Within DFT (r2SCAN), the (11-20) surface of La3BN4 in R-3c (against: water) is found to have an ionization potential (semilocal DFT) of 2.64 eV and an electron affinity E$_{ea}$ calculated with a semilocal XC functional of 1.13 eV.

a (001)-oriented Ti$_{3}$La$_{4}$O$_{9}$S$_{3}$ surface in P4/nmm (against: water) was studied in DFT (r2SCAN), where its ionization potential (semilocal DFT) equals 6.17 eV and its electron affinity E$_{ea}$ calculated with a semilocal XC functional equals 4.89 eV.

a (010)-oriented NaSbO$_{2}$ surface in C2/c (against: water) was studied in DFT (r2SCAN), where its ionization potential (semilocal DFT) equals 4.66 eV and its electron affinity E$_{ea}$ calculated with a semilocal XC functional equals 2.84 eV.

Within DFT (r2SCAN), the (100) surface of BaAl2O4 in Ama2 is found to have an ionization potential (semilocal DFT) of 5.89 eV and an electron affinity E$_{ea}$ calculated with a semilocal XC functional of 1.22 eV.

The (001) surface of Ag2CdO4 in I41/a (against: water) was studied in DFT (r2SCAN), where its ionization potential (semilocal DFT) equals 6.39 eV and its electron affinity E$_{ea}$ calculated with a semilocal XC functional equals 5.28 eV.